Simulation summary

[r2SCAN+rVV10] Cs3Ag2Br2Cl3 [I4/mmm, tetragonal]: electron mass m* in the basal (ab) plane = 0.29 m_e, effective electron mass in the c direction = 0.62 m_e